IrPtSi2Zr2 in Pmn21, orthorhombic, (100) facet, 3.9 Å slab by DFT-HSE06 => calculated bandgap 0.0 eV